DFT results

formula & system & functional & remark & height of the 0/-1 charge-state transition level above the valence band maximum of monoclinic HfO2 [eV] & height of the 0/-2 charge-state transition level above the valence band maximum of monoclinic HfO2 [eV] & height of the -1/-2 charge-state transition level above the valence band maximum of monoclinic HfO2 [eV] \\
\hline
O vacancy near the interface of monoclinic HfO2(001) on amorphous SiO2 & d = 3.4 Å from interface 1 into a-SiO2, local coordination 2 × Si & TASK & one site in one model; one charge is only metastable; the same calculation in HSE06 missed its lab check & 5.88 & 5.86 & 5.84 \\